At the r2SCAN level, Sr8IrRu3 (Pm-3m) (remark: doubtful: the cell and its end members may not have kept one structure) shows a ΔE_mix vs. Fm-3m Sr2Ir and Fm-3m Sr2Ru of -9.839 meV per atom.
At the r2SCAN level, Sr8RuIr3 (Pm-3m) (remark: doubtful: the cell and its end members may not have kept one structure) shows a ΔE_mix vs. Fm-3m Sr2Ir and Fm-3m Sr2Ru of -0.732 meV per atom.